| crystal | symmetry | system | method | configurational energy (P3m1 ordering taken as zero) [meV per atom] |
|---|---|---|---|---|
| Cd2SnPb3Te6 | P-3m1, #164 | P-3m1 configuration, 17% heteroatomic pairs | hybrid DFT (HSE06) | 0.058 |
| WSSe | P-6m2, #187 | P-6m2 configuration, 7% heteroatomic pairs | r2SCAN+D3(BJ) | 0.798 |